Simulation summary

Task: estimate the DFT-PBEsol result for ScMg₆AlB₄ in P6̄m2 (wavelength: 532, thickness: 10).
Answer: minimum ħω_p over polarizations 3.33 eV, R at 532 nm 80 %, Q_LSP (−ε′/ε″) at 532 nm 1.85, lightness in CIE L*a*b* colour space 92, redness (a*) -1 and colour coordinate b* 4

Q: What does r2SCAN+rVV10 give for Lu₃C₄I₂ in C2/m?
A: The minimum ħω_p over polarizations is 0.45 eV, the α_sol (flat surface) is 47 %, the Q_LSP (−ε′/ε″) at 633 nm is 0.87 and the R at 633 nm is 67 %.

Q: What does DFT-PBEsol give for RuPtBe₂ in Fm3̄m (wavelength: 633, thickness: 10)?
A: The minimum ħω_p over polarizations is 7.79 eV, the R at 633 nm is 63 %, the Q_LSP (−ε′/ε″) at 633 nm is 0.78, the lightness in CIE L*a*b* colour space is 77, the redness (a*) is 9 and the colour coordinate b* is 12.

Task: estimate the DFT-PBEsol result for LiMg₂Pt₂Ge₂ in P4̄m2 (wavelength: 633, thickness: 10).
Answer: minimum ħω_p over polarizations 6.12 eV, photon-energy span of the optically clear window above the lowest-lying plasmon mode 0.00 eV, R at 633 nm 74 %, Q_LSP (−ε′/ε″) at 633 nm 1.95, lightness in CIE L*a*b* colour space 72 and redness (a*) 32

Task: estimate the DFT-PBEsol result for Na₉Ga₂₅N₂₅ in P3m1 (wavelength: 1064, thickness: 10).
Answer: minimum ħω_p over polarizations 0.00 eV, median-to-maximum ratio of the plasma frequencies along the three principal axes 1, photon-energy span of the optically clear window above the lowest-lying plasmon mode 1.11 eV, R at 1064 nm 71 %, Q_LSP (−ε′/ε″) at 1064 nm 1.12 and lightness in CIE L*a*b* colour space 34

Q: What does DFT (r2SCAN) give for lead molybdenum sulfide in R3̄ (wavelength: 555, thickness: 200)?
A: The minimum ħω_p over polarizations is 1.17 eV, the median-to-maximum ratio of the plasma frequencies along the three principal axes is 0.76, the R at 555 nm is 43 %, the Q_LSP (−ε′/ε″) at 555 nm is 0.00, the lightness in CIE L*a*b* colour space is 71 and the redness (a*) is 0.00.